Formula	Case	Functional	Remark	ΔBE(In 3d) relative to the In mean in the defect-free film [eV]
amorphous In-Zn-O with In:Zn = 5:1	In atom (with a share of the trapped electrons; neighbours O at 2.09, 2.11, 2.16 and 2.19 Å; nearest metal Zn at 2.98 Å; 2.12 Å from the defect) at an O vacancy (charge 0; the missing O was bonded to 3 In and 1 Zn; nearest metals In at 2.1 Å, Zn at 2.1 Å, In at 2.1 Å, In at 2.4 Å and In at 3.8 Å)	r2SCAN ΔSCF	not checked against measurements; a learned potential made the glass; it may ionize in a larger cell	-0.35
amorphous In-Zn-O with In:Zn = 1:3	In atom (with a share of the trapped electrons; neighbours O at 2.16, 2.21, 2.25 and 2.45 Å; nearest metal In at 2.89 Å; 2.93 Å from the defect) at interstitial H (charge -1; as a hydroxyl; nearest metals Zn at 2.4 Å, Zn at 2.9 Å, In at 2.9 Å, Zn at 2.9 Å and In at 3.0 Å)	LAK ΔSCF on r2SCAN geometries	not checked against measurements; a learned potential made the glass; it may ionize in a larger cell; metals trap two of the electrons, and in HSE06 such forms are almost never as stable as charge +1; includes a lasting rearrangement of the glass; without the cell's charged background, about 0.2 eV higher per unit of positive charge	-0.67